gaseous WCl5(NMe3)⁻, triplet, anion of: pentachloro(trimethylamine)tungsten
functional: B2GP-PLYP-D3(BJ)//ωB97X-D3(BJ)
remark: the singlet is spin-contaminated, so the true gap is probably about twice this
singlet–triplet electronic energy gap (ES − ET): 0.34 eV